When Co (cobalt) [Fm-3m] (sheared along [-1-12] on (111), cell otherwise free to relax) is calculated with PBEsol (remark: this method missed its lab check; the functionals may not fail in the same way; in PBEsol an instability sets in before the peak), the ideal shear strength (first peak of the true stress) is 19.6 GPa and the ratio of the ideal strength to the shear modulus is 0.216.
We ran HSE06 on r2SCAN geometries on BaTiO3 (BTO) [P4mm] (tetragonal perovskite, sheared along [101] on the (010) plane, otherwise stress-free) (remark: the same calculation in r2SCAN missed its lab check; in r2SCAN the structure is unstable, or nearly so, even before it's strained; the structure may change to another form before the highest stress; the functionals may not fail in the same way; earlier instabilities weren't tested) and found that its ideal shear strength (estimated at r2SCAN's peak strain) is 11.8 GPa.